DFT results

monoclinic HfO2 [No. 14], point defect Ru(i), total magnetic moment 1 μB for q = +3 and 2 μB for q = +2; DFT-r2SCAN (remark: the spin is unsure; this method missed its lab check); ε(3+/2+) − Ev: 1.13 eV; Ec − ε(3+/2+): 3.46 eV
diamond-cubic Ge [No. 227], V(Ge)–C(Ge) complex, total magnetic moment 2 μB for q = -2 and 1 μB for q = -3; DFT-r2SCAN (remark: the spin is unsure; depends on the cell's size; one charge would lose its carrier to a band; this method missed its lab check); ε(2−/3−) − Ev: 0.50 eV; Ec − ε(2−/3−): -0.06 eV
β-Si3N4, point defect Cr(Si), total magnetic moment 1 μB for q = +1 and 2 μB for q = 0; DFT-r2SCAN (remark: this method missed its lab check); ε(+/0) − Ev: 0.36 eV; Ec − ε(+/0): 4.63 eV
Ta substitutional at the W site of freestanding single-layer 2H-WSe2; r²SCAN+rVV10 (remark: depends on the cell's size; such values missed their lab check); ε(0/−) − Ev: 0.45 eV; Ec − ε(0/−): 1.25 eV; ε(0/-1) − E_vac: -4.89 eV
4H-SiC [P63mc], Si on C's site, in its lowest form at each charge; DFT-HSE06 (remark: not checked against measurements); ε(+/0) − Ev: 0.38 eV; rate of change with pressure of ET − EV for the (+1/0) level: 6 meV/GPa; linear pressure coefficient of E_CBM − ε(+1/0): -4 meV/GPa
alpha-Al2O3 [R-3c], interstitial O, net spin 1 μB at charge +1 and 0 μB at charge 0; DFT-r2SCAN (remark: this method missed its lab check); ε(+/0) − Ev: 0.55 eV; Ec − ε(+/0): 6.60 eV
monoclinic ZrO2 [No. 14], point defect Co(i); r²SCAN with HSE06 band edges (remark: a lower state may be missing; less sure for a partly filled d or f shell; an unsure finite-size correction; the carriers may be the host's own; a charge may not be stable; the host's gap may be too narrow); ε(4+/3+) − Ev: 0.30 eV; Ec − ε(4+/3+): 4.90 eV
ordered Hf0.5Zr0.5O2 [No. 7], point defect Cu(Hf), atomically ordered alloy, global-minimum geometry for each charge state q; DFT-HSE06 (remark: not checked against measurements); ε(2−/3−) − Ev: 3.98 eV; rate of change with pressure of ET − EV for the (-2/-3) level: 44 meV/GPa; linear pressure coefficient of E_CBM − ε(-2/-3): -33 meV/GPa
Dy2O3 [No. 206], point defect Sb(Dy), Wyckoff 8a site, 6-fold coordinated by O, mean neighbour distance 2.28 Å; DD-RSH-CAM (remark: the host's gap may be too wide; 4f levels left out); ε(2+/0) − Ev: 4.39 eV; Ec − ε(2+/0): 2.35 eV; ε(0/2−) − Ev: 5.67 eV; Ec − ε(0/2−): 1.07 eV
rhombohedral BaTiO3, point defect F(O); r²SCAN with HSE06 band edges + a polaron self-interaction correction (remark: the host's gap is unsure; this method missed its lab check); ε(+/0) − Ev: 3.53 eV; Ec − ε(+/0): 0.43 eV
Al7BN8 [No. 8], point defect H(i), alloy with ordered site occupancies; DD-RSH-CAM (remark: a lower state may be missing; this method missed its lab check); ε(+/−) − Ev: 4.14 eV; Ec − ε(+/−): 1.78 eV
diamond cubic Si [No. 227], point defect Au(i), net magnetization 1 μB (q = 0), 0 μB (q = -1), metastable geometry for q = -1; HISS (remark: one charge is never the lowest (negative U); this method missed its lab check); ε(0/−) − Ev: 1.42 eV; Ec − ε(0/−): 0.00 eV